r²SCAN+rVV10 run on methylated a-SiO₂ (SiOCH model) with 2.8 Si-CH₃ and 1.4 OH per nm², full inhibitor layer of butanoic acid (bound by nPrCOOH + OH* → C4H7O2* + H2O), 1.45 nm² supercell, coverage of 0.7 molecules/nm² (remark: another form might fill its gaps; one patch of a glass that a learned potential made; the slab may have a lower form) finished: highest occupied level of the slab relative to vacuum = -6.84 eV, conduction band minimum of the slab relative to vacuum = -1.07 eV
r²SCAN+rVV10 run on bare β-Si3N4(0001), reaction InMe3 → InMe2* + Me* (dissociative adsorption), 1.50 nm² cell finished: energy of the slab's highest occupied state with respect to vacuum prior to reaction = -6.21 eV, vacuum-aligned lowest empty level of the slab before the surface reaction = -3.34 eV
r²SCAN+rVV10 run on F-substituted m-ZrO₂(-111), initially bare, with 3.0 O per nm² removed and 2 F added for each, 1.33 nm² surface cell finished: valence band maximum of the slab relative to vacuum = -7.41 eV, conduction band minimum of the slab relative to vacuum = -3.34 eV
r²SCAN+rVV10 run on aminated monoclinic HfO₂(001) (3.8 bridging NH₂/nm², 3.8 bridging OH/nm²) after adsorption of 0.9 HF/nm², 1.05 nm² surface cell (remark: a rebuilt layer, which a real surface needn't reach; the starting surface has a lower form) finished: valence band maximum of the slab relative to vacuum = -4.88 eV, conduction band minimum of the slab relative to vacuum = -0.72 eV